DFT results

Compound & System & Theory & Remark & Result \\
\hline
reaction Al(N(CH3)2)2(Cp)* → Al(N(CH3)2)(Cp)* + N(CH3)2* on Al-terminated RuAl(100) & - & RPBE//rev-vdW-DF2 & - & activation energy from the adsorbed reactant 0.71 eV; saddle-point energy with respect to the gaseous reactant -0.34 eV \\
the reaction Mo((CH3)3CN)2(N(CH3)2)2* → Mo((CH3)3CN)2(CH3NCH2)(N(CH3)2)* + H* on Mo(110) precovered with 3.4 C2H5 per nm² & 1.75 nm² cell & rev-vdW-DF2 & this method missed its lab check on clean surfaces' barriers; the layer rearranges into a higher form than its reference, and a lower one may exist & activation energy from the adsorbed reactant 0.47 eV; saddle-point energy with respect to the gaseous reactant -1.81 eV; ΔE$_{TS}$ relative to the clean surface (gas-phase reference for both) 2.45 eV \\
Ru(CH$_{2}$C(CH)CH$_{2}$)* → Ru* + CH$_{2}$C(CH)CH$_{2}$* on Ru(0001) & - & rev-vdW-DF2 & this method missed its lab check & activation energy from the adsorbed reactant 0.71 eV \\
reaction CH$_{2}$N(CH$_{2}$)CHCH* → CH$_{2}$NCH$_{2}$* + C$_{2}$H$_{2}$* on Ni-terminated δ-Ni$_{2}$Si(100) (axes b < a < c) & - & r2SCAN+rVV10//rev-vdW-DF2 & the same calculation in rev-vdW-DF2 missed its lab check & activation energy from the adsorbed reactant 1.05 eV \\
Si(CH$_{3}$)$_{3}$(OC(CH$_{3}$)(CHC(CH$_{3}$)(O)))* dissociation to CH$_{3}$* + Si(CH$_{3}$)$_{2}$(OC(CH$_{3}$)(CHC(CH$_{3}$)(O)))* on the (111) facet of iridium & - & RPBE//rev-vdW-DF2 & the reactant is unbound in this method, so this means little & activation energy from the adsorbed reactant 1.75 eV \\
CHNH$_{2}$(ads) → CNH$_{2}$(ads) + H(ads) on IrAl(110) with mixed Al/Ir termination & - & RPBE//rev-vdW-DF2 & - & activation energy from the adsorbed reactant 1.00 eV \\
reaction Al(CH3)3* → Al(CH3)2* + CH3* on Al-terminated θ-CuAl2(001) precovered with 2.2 hfac per nm² & 1.83 nm² cell, hfac: hexafluoroacetylacetonate & r2SCAN+rVV10//rev-vdW-DF2 & the same calculation in rev-vdW-DF2 missed its lab check on clean surfaces' barriers; the layer rearranges into a lower form than its reference; the surface itself rearranges; counts from the reactant's rearranged layer; the search may have missed a lower arrangement of the layer & activation energy from the adsorbed reactant 0.41 eV \\
reaction CoCp2* → Co(Cp)* + (Cp)* on Co(0001) & - & rev-vdW-DF2 & this method missed its lab check; it probably has a faster way to split; the saddle is mainly another motion than the bond's breaking & activation energy from the adsorbed reactant 1.00 eV; saddle-point energy with respect to the gaseous reactant -0.41 eV \\
reaction Ru(Me-amd)(CO)* → Ru(CO)* + Me-amd* on Ru/Si-terminated CsCl-type RuSi(110) & Me-amd: N,N'-dimethylacetamidinate & optB88-vdW//rev-vdW-DF2 & the same calculation in rev-vdW-DF2 missed its lab check & activation energy from the adsorbed reactant 0.79 eV \\
cyclo[CH(SiCl$_{2}$)CHCHCHCH](ad) → C5H5(ad) + SiCl$_{2}$(ad) step on the Si termination of C49-TiSi$_{2}$(021) (unit cell with a < c < b) & - & RPBE//rev-vdW-DF2 & - & activation energy from the adsorbed reactant 0.75 eV \\
the reaction CH3CH(CH3)OH* → CH3C(CH3)OH* + H* on Cu(111) & - & rev-vdW-DF2 & this method missed its lab check; the saddle is mainly another motion than the bond's breaking & activation energy from the adsorbed reactant 1.33 eV; saddle-point energy with respect to the gaseous reactant 0.79 eV \\
surface decomposition of Al(C$_{2}$H$_{5}$)$_{2}$Cl* to Al(C$_{2}$H$_{5}$)$_{2}$* + Cl* on the Al termination of Al$_{3}$Ti(110) & - & r2SCAN+rVV10//rev-vdW-DF2 & the same calculation in rev-vdW-DF2 missed its lab check; only an estimate, as no saddle converged; the top lies below the separated reactants or products & activation energy from the adsorbed reactant -0.04 eV; saddle-point energy with respect to the gaseous reactant -1.37 eV \\